Computed values

Within PBE+D3(BJ), a sheet of MoSeTe [P63mc] (2 layers) is found to have a cleavage energy of 0.65 J/m2.

Within DFT (LDA), the neutral Ge vacancy in orthorhombic GeSi2N4 [Imma] (56-atom simulation cell) (remark: doubtful: the moment doesn't fit the electron count, so bands are partly filled on this k-mesh) is found to have a net spin magnetization integrated over the cell of 1.784 μB and a maximum atom-resolved spin moment of 0.127 μB.

monoclinic ordered In0.25Al0.5Ga0.25As0.75Sb0.25 [Cm] was studied in DFT-PBEsol, where its ω_max(Γ) of the simulation cell equals 346.9 cm⁻¹ and its formation energy referenced to the Cm phases of InGa3As3Sb and InAl3As3Sb equals 4.961 meV/atom.

Within DFT (LDA), tetragonal VMn7CN [P4/mmm] (remark: doubtful) is found to have an average volume per atom of 10.0 Å³/atom.